PBE gives ordered NiGe<sub>0.25</sub>Si<sub>0.75</sub> (R3, rhombohedral) a heat of formation of -0.32 eV/atom.